With r²SCAN on r²SCAN+rVV10 geometries, we obtain for rhenium-doped 2H-MoS2 (P63/mmc) at a doping level of 3.7×10²⁰ atoms/cm³ (2% Mo-site substitution) (bulk layered material, ordered neutral dopants, lattice constants fixed at pristine r2SCAN+rVV10 values, SOC neglected) (remark: not checked against measurements) an energy of the K conduction valley above the CBM, undoped host of 0.064 eV and a doping-induced change in the K conduction-valley energy relative to the CBM of -0.009 eV.
With LAK on r²SCAN+rVV10 geometries, we obtain for bromine-doped 2H-MoTe2 (P63/mmc) at a doping level of 2.6×10²⁰ atoms/cm³ (1% Te-site substitution) (bulk van der Waals crystal, ordered neutral dopants, lattice fixed at undoped-host r2SCAN+rVV10 values, m (Cs) site, without spin-orbit coupling) (remark: not checked against measurements; another form is close in energy, and other methods may prefer it) an energy of the K conduction valley above the CBM, undoped host of 0.171 eV, a doping-induced change in the K conduction-valley energy relative to the CBM of -0.017 eV, an energy depth of the K valence valley under the valence band edge, undoped host of 0.025 eV and a variation with doping of the valence-band valley depth at K below the VB maximum of -0.004 eV.
With r²SCAN on r²SCAN+rVV10 geometries, we obtain for tellurium-doped 2H-MoS2 (P63/mmc) at a doping level of 7.7×10²⁰ atoms/cm³ (2.08% S-site substitution) (bulk layered material, ordered neutral dopants, lattice constants fixed at pristine r2SCAN+rVV10 values, SOC neglected) (remark: not checked against measurements) an energy of the K conduction valley above the CBM, undoped host of 0.064 eV and a doping-induced change in the K conduction-valley energy relative to the CBM of 0.051 eV.